DFT results

Q: What does r2SCAN ΔSCF on r2SCAN+rVV10 geometries give for a C atom (in C7H13HfN2; bonded to H, 2 C and Hf; one of 5 alike) of the adsorbed product of the step O-Hf(C5H5)(NMe2)2* + NH3 → O-Hf(C5H5)(NH2)(NMe2)* + HNMe2 (earlier: HfCp(NMe2)3 binds at O-H and loses NMe2 as HNMe2) on (101)-oriented α-cristobalite SiO2 with a single-silanol surface concentration of 4.9 × 10¹⁴ cm⁻² (surface coverage 0.61 nm⁻²) (remark: its lab check passed, but had no case like this; the product may have lower forms)?
A: The core-level C 1s binding energy (from the vacuum level of the adsorbate-free surface, calibrated to one measured line) is 290.53 eV.

Q: What does PBEsol ΔSCF on r2SCAN+rVV10 geometries give for a surface Ti atom (bonded to 5 N, and to I of the adsorbate; level with the adsorbate-free surface's top heavy atom; one of 2 alike) beside intact adsorbed SiH2I2 on bare TiN(100) (coverage 0.86 per nm²) (remark: its lab check passed, but had no case like this; partly dissociated, with a bond stretched by over 18%)?
A: The core-level Ti 2p3/2 binding-energy shift (relative to the substrate's own line) is 0.20 eV.

Task: estimate the r2SCAN+rVV10 result for the 6-cation-layer α-Ga2O3(0001) slab (corundum, R-3c) in vacuum (indices in the a, b, c = 5.0, 5.0, 13.4 Å setting, adsorbate-free) (remark: not checked against measurements).
Answer: spacing between cation layers 1 and 2 (counted from the surface, mean of both faces) 1.780 Å, spacing between cation layers 2 and 3 (counted from the surface, mean of both faces) 2.295 Å and spacing between cation layers 3 and 4 (counted from the surface, mean of both faces) 2.281 Å

Task: estimate the r2SCAN+rVV10 result for Ti(OMe)4 adsorbed on amorphous HfO2 with 6.7 OH per nm² (adsorbed as the whole molecule, 0.84 per square nanometre) (remark: one small patch, and a learned potential made the glass; a bond of the surface opens).
Answer: shortest bond from adsorbate O to surface Hf 2.20 Å, shortest bond from adsorbate Ti to surface O 2.02 Å, largest change in Ti-O bond length on adsorption 0.171 Å and largest change in C-O bond length on adsorption 0.018 Å

Task: estimate the r2SCAN+rVV10 result for a perovskite SrTiO3/BaZrO3 (110) superlattice (2/2 stacking of cation planes, fully relaxed cell, P2 symmetry, pseudocubic setting a ≤ b) (remark: not checked against measurements; its symmetry isn't settled; omits the quantum motion that keeps real SrTiO3 non-polar).
Answer: mean polar displacement of Ti along a 0.000 Å, mean polar displacement of Ti along b 0.000 Å and mean polar displacement of Ti along c 0.192 Å

Task: estimate the rev-vdW-DF2 result for the reaction Sc(C2H5)Cp2* → Sc(C2H4)Cp2* + H* on Al/Sc-terminated Al3Sc(111).
Answer: C-H distance in the transition state (breaking bond) 1.70 Å, magnitude of the transition state's imaginary frequency (rigid slab) 735 cm-1, net Bader charge on the adsorbate in the transition state -0.46 e and zero-point correction to the forward barrier -0.16 eV

Q: What does r2SCAN-D4/SMD//B3LYP-D4 give for the hydrolysis of the Si-Si bond in SiH2(OH)-SiH3 (a cluster model of silicon) in aqueous solution (in neat water with 3 additional explicit waters, direct route without adduct formation) (remark: this method missed its lab check; in ωB97M-V/SMD it lies below a neighboring minimum, so is no barrier from that side)?
A: The Gibbs energy of the second transition state relative to the separated reactants (2 H transfers, 25 °C) is 61.4 kJ/mol.

Q: What does ωB97M-V//r2SCAN+rVV10 give for the reaction Zr* + 4 F* + HCl(g) → Zr vacancy + ZrF3Cl(g) + HF(g) at a top Zr atom (originally bonded to already come out onto the surface, 6.4 Å from its site, and has 6 F) on fluorinated m-ZrO2(-111) with 18.0 F/nm² (rebuilt surface, 1.33 nm² simulation cell) (remark: r2SCAN+rVV10 missed its lab check on which materials etch; the surface has many rebuilt forms, and lower ones may exist; the surface is metastable, as it has a lower form)?
A: The overall reaction energy per atom removed is 2.75 eV.

Task: estimate the PBEsol ΔSCF on r2SCAN+rVV10 geometries result for a Cl atom (in Cl2Hf; bonded to Hf) of the adsorbed product of the step HfCl3* → HfCl2* + Cl* (earlier: HfCl4 dissociates at its bond to Cl) on clean (101) face of TiO2 in the anatase structure (surface coverage 0.86 nm⁻²) (remark: its lab check passed, but had no case like this; the product may have lower forms).
Answer: core-level Cl 2p3/2 binding energy (from the vacuum level of the adsorbate-free surface, calibrated to one measured line) 203.96 eV

Q: What does ωB97M-V without VV10//ωB97X-D3(BJ) give for gaseous SiMe2(NH2) (name: amidodimethylsilicon) (remark: not checked against measurements)?
A: The mean static electronic polarizability is 10.5 Å³.

Task: estimate the r2SCAN-D4//PBE0-D3(BJ) result for the gas-phase reaction Hf(OEt)4 → Hf(OEt)3 + OEt (remark: not checked against measurements).
Answer: bond dissociation enthalpy at 298 K 459.4 kJ/mol

Task: estimate the LAK on r2SCAN geometries result for a Ga atom (with a share of the trapped electrons; neighbours O at 1.88, 1.92 and 1.98 Å; nearest metal In at 2.69 Å; 1.51 Å from the defect) at an O vacancy (charge 0; the missing O was bonded to 1 In, 1 Ga and 1 Zn; nearest metals Ga at 1.5 Å, In at 1.9 Å, Zn at 2.5 Å, Ga at 3.4 Å and Zn at 3.5 Å) in amorphous InGaZnO_x (In/Ga/Zn molar ratio 2/1/1) (remark: such values missed their lab check; a learned potential made the glass).
Answer: quadrupole coupling C_Q of ⁷¹Ga -22.2 MHz and field-gradient asymmetry η 0.83

Q: What does LDA on r2SCAN geometries give for the I_1 stacking fault on (0001) in beryllium oxide (BeO) (P63mc)?
A: The step in an electron's potential energy across the fault (going towards the cation face) is -0.134 eV.

Task: estimate the DFT (PBEsol) result for adsorbed atomic Cl on the (111) surface of Cu (Fm-3m) (unreconstructed, with the A step (close-packed, with a square microfacet), on the vicinal (557) surface with terraces 12.4 Å wide, one Cl per 7.6 Å of step, with Cl in the terrace's middle, in an fcc hollow, bonded to 3 Cu of the terrace) (remark: converged only to about 0.04 eV).
Answer: change in the work function from the clean surface's 0.06 eV

Q: What does r2SCAN+rVV10//rev-vdW-DF2 give for incoming O atom adsorbed on Ru(10-15) with 5.9 C2H5 per nm² already on the surface (surface cell area 1.35 nm²) (remark: the same calculation in rev-vdW-DF2 missed its lab check on clean surfaces; the layer rearranges into a lower form than its reference; the search may have missed a lower arrangement of the layer)?
A: The formation energy (against H2O(g) and H2(g)) is -0.38 eV and the change in adsorption energy from the clean surface (positive if weaker) is 0.44 eV.

Task: estimate the RPBE on rescaled PBEsol geometries result for a freestanding 3.02-nm-thick (111)-oriented thin film of intermetallic CoAl (Pm-3m) (conduction along [1-21] at 300 K, 37 layers of atoms, each face ending in aluminum) (remark: not checked against measurements).
Answer: ballistic conductance per width (Fermi level shifted by -0.2 eV) 15.7 G₀/nm, ballistic conductance per width (Fermi level shifted by -0.1 eV) 16.0 G₀/nm, ballistic conductance per width (Fermi level shifted by +0.1 eV) 16.2 G₀/nm and ballistic conductance per width (Fermi level shifted by +0.2 eV) 19.9 G₀/nm

Task: estimate the r2SCAN-D4//ωB97X-D3(BJ) result for gaseous CF2ICF2I (name: tetrafluoro-1,2-diiodoethane) (remark: not checked against measurements).
Answer: adiabatic ionization energy (the cation is rearranged) 9.23 eV, vertical electron affinity 0.94 eV, adiabatic electron affinity (the anion is in loosely held pieces) 2.02 eV and anion vertical detachment energy (the anion is in loosely held pieces) 3.35 eV

Q: What does hybrid DFT (HSE06) give for H incorporated on the Ge sublattice (H_Ge) in ordered Ge0.25Si0.75 (P-4m2) (alloy with ordered site occupancies) (remark: this charge state isn't settled)?
A: The distance from the H atom to its nearest neighbour, Si (charge +1) is 1.48 Å and the displacement of the H atom from the lattice site (charge +1) is 1.04 Å.

Task: estimate the r2SCAN on HSE06 geometries result for Ge incorporated on the N sublattice (Ge_N) in hexagonal GaN (charge 0, spin 1/2, about C1 symmetry, nucleus: Ga with 3 N at 1.93 to 1.96 Å and 1 Ge at 2.26 Å, 2.26 Å from the atom with the most spin) (remark: the isotropic part lacks core polarization; in a test radical the isotropic part was over 25% off the all-electron value).
Answer: isotropic ⁶⁹Ga hyperfine coupling a 20.3 MHz and axial ⁶⁹Ga hyperfine coupling b (A∥ = a + 2b) 15.1 MHz

Q: What does transition-state theory on rev-vdW-DF2//r2SCAN+rVV10 give for MoO2Cl2 adsorbed on a full inhibitor layer of acetic acid (bound by AcOH → C2H3O2* + H*; 3.2 per nm²), less one molecule per cell, on clean C54-TiSi2(001) surface (1.57 nm² supercell) (remark: not checked against measurements; its electronic state is in doubt; the slab has a lower form; with estimated vibrations)?
A: The Arrhenius activation energy of molecular desorption (400 °C) is 2.60 eV, the log10 of the rate constant of molecular desorption in s⁻¹ (250 °C) is -7.2, the log10 of the rate constant of molecular desorption in s⁻¹ (400 °C) is -1.6 and the log10 of the rate constant of molecular desorption in s⁻¹ (550 °C) is 1.9.

Q: What does DFT (r2SCAN) give for the shifted (110) antiphase boundary in gallium arsenide (GaAs) (F-43m) (after a lateral shift from the ideal structure)?
A: The expansion normal to the fault is 0.356 Å.

Task: estimate the r2SCAN+rVV10 result for a stack of α-In2Se3-type Ga2Se3 (fourfold side down), α-In2Se3-type Ga2Se3 (fourfold side down) and α-In2Se3-type Ga2Se3 (fourfold side up) (bottom to top) in AbBcA BcCaB CbAaC stacking (sites labeled bottom to top, uppercase for anions and lowercase for cations) (remark: not checked against measurements).
Answer: lattice constant (fixed at the lone layer's) 3.776 Å, magnitude of the electrostatic potential step across a lone α-In2Se3-type Ga2Se3 layer on this lattice 1.285 V, interlayer binding energy (per interface) 16.60 meV/Å², electrostatic potential step (vacuum above minus below) -1149.1 mV and out-of-plane 2D polarization (positive upward) -10.174 pC/m

Task: estimate the scalar-relativistic Hartree-Fock result for an isolated pair of neutral Si and Pb atoms (lowest electronic state found, relative to the separate atoms) (remark: not checked against measurements; lacks spin-orbit coupling, which matters here).
Answer: interaction energy (1 Å apart) 141.6 eV, interaction energy (1.1 Å apart) 91.66 eV, interaction energy (1.2 Å apart) 60.61 eV, interaction energy (1.3 Å apart) 40.67 eV, interaction energy (1.4 Å apart) 27.49 eV and interaction energy (1.5 Å apart) 18.59 eV

Q: What does r2SCAN+rVV10 give for Hf(NEtMe)4 adsorbed on Si(100)-(2×1), with one OH and one H on each dimer, and every OH on the same side of the row (adsorbed as the whole molecule, 0.42 per square nanometre) (remark: not checked against measurements; at best metastable, as a reacted form is lower in r2SCAN+rVV10)?
A: The adsorption energy (negative if bound) is -1.06 eV.